1. Pt2CdSn (P-6m2), (11-20) surface plane, 4.1 Å slab: DFT (LDA) (remark: doubtful) DOS within ~0.2 eV of EF 0.563 states/eV per atom
2. fluorite-type ScH2 (Fm-3m), (110) surface plane, 6.7 Å slab: DFT-r2SCAN DOS within ~0.2 eV of EF 0.260 states/eV per atom
3. PtSeTe (P3m1), (11-20) surface, 5.9 Å film: DFT-PBEsol DOS within ~0.2 eV of EF 0.346 states/eV per atom
4. PtNiGe2 (P21/m), (010) surface, 5.4 Å film: DFT-PBEsol DOS within ~0.2 eV of EF 0.530 states/eV per atom
5. hcp Pb (P6_3/mmc), (0001) surface plane, 11.7 Å slab: WC DOS within ~0.2 eV of EF 0.585 states/eV per atom
6. η-AuSn4 (Ccce), (001) surface plane, 13.1 Å slab: DFT-PBE (remark: doubtful) DOS within ~0.2 eV of EF 0.521 states/eV per atom
7. Mn3Ir (P63/mmc), (10-10) surface, 4.5 Å film: r2SCAN+rVV10 (remark: doubtful) DOS within ~0.2 eV of EF 1.240 states/eV per atom
8. WAlAs (I4mm), (110) surface plane, 4.6 Å slab: DFT-PBEsol DOS within ~0.2 eV of EF 0.893 states/eV per atom